AgMg2AlS4 (I-42m) by r2SCAN meta-GGA → VB1–VB2 splitting 0.43 eV
TlSbO3 (P6322) by r²SCAN+rVV10 → VB1–VB2 splitting 0.57 eV
Cs3(NH3)4F3 (I-43d) by r2SCAN meta-GGA → VB1–VB2 splitting 0.00 eV
C10H16O4 (P21) by r²SCAN+rVV10 → VB1–VB2 splitting 0.00 eV
SrCaMgSbP (Cmc21) by r²SCAN+rVV10 → VB1–VB2 splitting 0.19 eV
NaBaIrH6 (F-43m) by r2SCAN meta-GGA → VB1–VB2 splitting 0.00 eV
Al2O3 (C2/m) by r2SCAN meta-GGA → VB1–VB2 splitting 0.00 eV
Sr3MoN4 (Pbca) by r2SCAN meta-GGA → VB1–VB2 splitting 0.00 eV
BaHgBr4 (I41/a) by r²SCAN+rVV10 → VB1–VB2 splitting 0.00 eV
K2SeCl2F4 (I4/mmm) by r2SCAN meta-GGA → VB1–VB2 splitting 1.52 eV
Sr6Au2N3Cl (P-3m1) by r2SCAN meta-GGA → VB1–VB2 splitting 0.00 eV
Na3LiSn2O6 (C2/m) by r2SCAN meta-GGA → VB1–VB2 splitting 0.00 eV
NaLiGeSe3 (Cmcm) by r²SCAN+rVV10 → VB1–VB2 splitting 0.18 eV
KTl2In3Cl6 (C2/m) by r²SCAN+rVV10 → VB1–VB2 splitting 0.21 eV
CePN3 (Cmcm) by r2SCAN meta-GGA → VB1–VB2 splitting 0.05 eV
Li2BaHfS4 (I-42m) by r2SCAN meta-GGA → VB1–VB2 splitting 0.31 eV